Simulation summary

Task: estimate the HSE06 on r2SCAN+rVV10 geometries result for Sc-Mo co-doped m-Hf$_{0.5}$Zr$_{0.5}$O$_2$ (P21/c), 12.5 cat% Sc and 6.25 cat% Mo (fully relaxed, single Hf$_{13}$Zr$_{13}$Sc$_4$Mo$_2$O$_{64}$ SQS) (remark: not checked against measurements).
Answer: calculated band gap E$_g$ (counting any defect levels) 3.0 eV

Task: estimate the r2SCAN+rVV10 result for polar orthorhombic Hf$_{0.25}$Zr$_{0.75}$O$_2$ (space group 29) with cation-site Mg at 3.12% and compensating O vacancies on 1.56% of the O sublattice (fully relaxed, single Zr$_{24}$Hf$_7$MgO$_{63}$ SQS) (remark: not checked against measurements).
Answer: calculated band gap E$_g$ (counting any defect levels) 4.0 eV

Task: estimate the HSE06 on r2SCAN+rVV10 geometries result for antipolar orthorhombic (Pbca) Hf0.5Zr0.5O2 with Sr on 3.12% of the cation sites and compensating vacancies on 1.56% of the O sites (clamped to the polar phase's (111) plane at -2% biaxial strain, in its own lowest orientation, one quasi-random Zr16Hf15SrO63 cell) (remark: not checked against measurements).
Answer: calculated band gap E$_g$ (counting any defect levels) 5.7 eV

Q: What does HSE06 on r2SCAN+rVV10 geometries give for layered hexagonal (held flat) AlN with Si on 4.17% of the cation sites and C on 4.17% of the anion sites (stress-free, one quasi-random Al46Si2C2N46 cell) (remark: this method missed its lab check)?
A: The calculated band gap E$_g$ (counting any defect levels) is 4.5 eV.

Task: estimate the HSE06 on r2SCAN+rVV10 geometries result for an α-PbO$_2$-type TiO$_2$ supercell of 16 formula units with 2 Ti replaced by Ga and another 1 by W (most stable of the configurations tested, unstressed, P1 space group) (remark: not checked against measurements; the α-PbO2-type cell's phonons weren't tested).
Answer: calculated band gap E$_g$ 4.1 eV

Task: estimate the r2SCAN+rVV10 result for antipolar orthorhombic (Pbca) HfO2 with Gd on 6.25% of the cation sites and compensating vacancies on 1.56% of the O sites (clamped to the polar phase's (001) plane at -2% biaxial strain, in its own lowest orientation, one quasi-random Hf30Gd2O63 cell) (remark: not checked against measurements; 4f levels left out).
Answer: calculated band gap E$_g$ (counting any defect levels) 4.4 eV

Q: What does HSE06 on r2SCAN+rVV10 geometries give for zinc blende GaN co-doped with 16.7% Be and 16.7% Ti on the cation sites (fully relaxed, single Ga$_{32}$Be$_8$Ti$_8$N$_{48}$ SQS) (remark: this method missed its lab check)?
A: The calculated band gap E$_g$ (counting any defect levels) is 3.3 eV.

Task: estimate the LDA result for vacancy-compensated Ge-doped zinc-blende ZnO (Ge on 4.17% and vacancies on 4.17% of cation sites) (fully relaxed, single Zn$_{44}$Ge$_2$O$_{48}$ SQS) (remark: the same calculation in HSE06 missed its lab check).
Answer: calculated band gap E$_g$ (counting any defect levels) 0.5 eV

Q: What does HSE06 on r2SCAN+rVV10 geometries give for La-doped tetragonal (P42/nmc) Hf$_{0.25}$Zr$_{0.75}$O$_2$ with La on 12.5% of cation sites and compensating vacancies on 3.12% of O sites (fully relaxed, single Zr$_{21}$Hf$_7$La$_4$O$_{62}$ SQS) (remark: not checked against measurements; the tetragonal cell is distorted, and is tetragonal only on average)?
A: The calculated band gap E$_g$ (counting any defect levels) is 5.4 eV.

Task: estimate the HSE06 on r2SCAN+rVV10 geometries result for zinc blende GaN with Li on 4.17% of the cation sites and Si on 8.33% of the cation sites (stress-free, one quasi-random Ga42Si4Li2N48 cell) (remark: this method missed its lab check).
Answer: calculated band gap E$_g$ (counting any defect levels) 2.6 eV

Q: What does HSE06 give for t-phase (P42/nmc) Hf$_{0.5}$Zr$_{0.5}$O$_2$ with Gd and Ti dopants on 6.25% and 3.12% of the cation sites and compensating vacancies on 1.56% of the O sublattice (fully relaxed, single Zr$_{15}$Hf$_{14}$Gd$_2$TiO$_{63}$ SQS) (remark: not checked against measurements; 4f levels left out)?
A: The calculated band gap E$_g$ (counting any defect levels) is 5.4 eV.

Task: estimate the rev-vdW-DF2 with spin-orbit coupling result for a parallel bilayer of GaSe-type AlSe on GaSe in AbbA BccB stacking (sites labeled bottom to top, uppercase for anions and lowercase for cations, strained to the same lattice parameter) (remark: not checked against measurements).
Answer: calculated band gap E$_g$ 1.6 eV

Task: estimate the r2SCAN+rVV10 result for rs-GaN with 16.7 cation% Zn and 16.7 cation% Ge (fully relaxed, single Ga$_{32}$Zn$_8$Ge$_8$N$_{48}$ SQS) (remark: the same calculation in HSE06 missed its lab check).
Answer: calculated band gap E$_g$ (counting any defect levels) 0.5 eV

Task: estimate the LDA result for zinc blende AlN co-doped with 4.17% Zn and 4.17% Sn on the cation sites (fully relaxed, single Al$_{44}$Zn$_2$Sn$_2$N$_{48}$ SQS) (remark: the same calculation in HSE06 missed its lab check).
Answer: calculated band gap E$_g$ (counting any defect levels) 2.0 eV

Q: What does r2SCAN give for wurtzite AlN with Li on 8.33% of the cation sites and Ti on 16.7% of the cation sites (stress-free, one quasi-random Al36Ti8Li4N48 cell) (remark: the same calculation in HSE06 missed its lab check)?
A: The calculated band gap E$_g$ (counting any defect levels) is 1.3 eV.

Q: What does HSE06 on r2SCAN+rVV10 geometries give for zinc blende AlN co-doped with 12.5% Ca and 12.5% Sn on the cation sites (fully relaxed, single Al$_{36}$Ca$_6$Sn$_6$N$_{48}$ SQS) (remark: this method missed its lab check)?
A: The calculated band gap E$_g$ (counting any defect levels) is 2.7 eV.

Task: estimate the r2SCAN result for polar orthorhombic ZrO$_2$ (space group 29) with cation-site Sc at 12.5% and compensating O vacancies on 3.12% of the O sublattice (epitaxially strained to the (111) plane of the polar phase at 0% biaxial strain, in its own lowest-energy orientation, single Zr$_{28}$Sc$_4$O$_{62}$ SQS) (remark: not checked against measurements; the best-oriented polar phase is strongly distorted).
Answer: calculated band gap E$_g$ (counting any defect levels) 4.1 eV

Q: What does r2SCAN give for antipolar orthorhombic (Pbca) HfO2 with Nd on 6.25% of the cation sites and compensating vacancies on 1.56% of the O sites (clamped to the polar phase's (111) plane at +2% biaxial strain, in its own lowest orientation, one quasi-random Hf30Nd2O63 cell) (remark: not checked against measurements; 4f levels left out)?
A: The calculated band gap E$_g$ (counting any defect levels) is 4.7 eV.

Q: What does HSE06 on r2SCAN+rVV10 geometries give for polar orthorhombic (Pca21) Hf$_{0.5}$Zr$_{0.5}$O$_2$ with Mg on 3.12% of the cation sites and Ta on 6.25% of the cation sites (zero stress, single Zr$_{15}$Hf$_{14}$Ta$_2$MgO$_{64}$ SQS, lowest-energy unconstrained switching path found, 32 f.u. reversed)?
A: The calculated band gap E$_g$ (at the transition state) is 5.4 eV.

Q: What does HSE06 on r2SCAN+rVV10 geometries give for Hf$_{0.5}$Zr$_{0.5}$O$_2$ + 3.12 at.% Ge + 3.12 at.% Ti (cation basis), orthorhombic Pbca, antipolar (fully relaxed, single Hf$_{15}$Zr$_{15}$GeTiO$_{64}$ SQS) (remark: not checked against measurements)?
A: The calculated band gap E$_g$ (counting any defect levels) is 4.7 eV.

Q: What does HSE06 on r2SCAN+rVV10 geometries give for polar orthorhombic HfO$_2$ (space group 29) with cation-site Er at 6.25% and compensating O vacancies on 1.56% of the O sublattice (epitaxially strained to the (111) plane of the polar phase at +2% biaxial strain, in its own lowest-energy orientation, single Hf$_{30}$Er$_2$O$_{63}$ SQS) (remark: not checked against measurements; 4f levels left out)?
A: The calculated band gap E$_g$ (counting any defect levels) is 5.0 eV.

Q: What does HSE06 give for ZrO$_2$:(V,N) in the polar Pca2₁ phase, 6.25% cation-site V and 3.12% anion-site N (fully relaxed, single Zr$_{30}$V$_2$O$_{62}$N$_2$ SQS) (remark: not checked against measurements)?
A: The calculated band gap E$_g$ (counting any defect levels) is 3.9 eV.

Task: estimate the r2SCAN result for Si-Ti co-doped m-ZrO$_2$ (P21/c), 3.12 cat% Si and 3.12 cat% Ti (fully relaxed, single Zr$_{30}$SiTiO$_{64}$ SQS) (remark: not checked against measurements).
Answer: calculated band gap E$_g$ (counting any defect levels) 3.5 eV

Task: estimate the HSE06 on r2SCAN+rVV10 geometries result for wurtzite BeO with Mg on 25% of the cation sites (stress-free, one quasi-random Be36Mg12O48 cell, lowest unconstrained path found for polarization reversal in 48 formula units).
Answer: calculated band gap E$_g$ (at the transition state) 7.1 eV